First-principles data

r2SCAN+rVV10//rev-vdW-DF2 gives CO* → C* + O* on Ru(10-15) (remark: the same calculation in rev-vdW-DF2 missed its lab check) an energy barrier for the surface reaction from the adsorbed initial state of 0.94 eV and an E$_a$,app (from the gas-phase reactant) of -1.46 eV. r2SCAN+rVV10//rev-vdW-DF2 predicts that the reaction Ir(cod)* → Ir(cyclo[CCH2CH2CHCHCH2CH2CH])* + H* on Ir(111) (cod: 1,5-cyclooctadiene) (remark: the same calculation in rev-vdW-DF2 missed its lab check) has an energy barrier for the surface reaction from the adsorbed initial state of 0.57 eV. RPBE//rev-vdW-DF2 gives the fragmentation of surface-bound Al(CH3CH(CH2)CH3)Cl2 into AlCl2 and CH3CH(CH2)CH3 adsorbates on the aluminum-terminated (110) facet of Al3Ti (remark: the saddle has no imaginary mode on a rigid slab) an energy barrier for the surface reaction from the adsorbed initial state of 0.52 eV and an E$_a$,app (from the gas-phase reactant) of -0.24 eV. r2SCAN+rVV10//rev-vdW-DF2 predicts that the reaction RhCp(CO)2* → Rh(cyclo[CCHCHCHCH])(CO)2* + H* on Rh(111) precovered with 3.8 NH per nm² (1.57 nm² cell) (remark: the same calculation in rev-vdW-DF2 missed its lab check on clean surfaces' barriers; the slab's lower magnetic state isn't used) has an energy barrier for the surface reaction from the adsorbed initial state of 0.66 eV, an E$_a$,app (from the gas-phase reactant) of -2.69 eV and a change in apparent activation energy relative to the clean surface, both measured from the gas phase of 0.52 eV.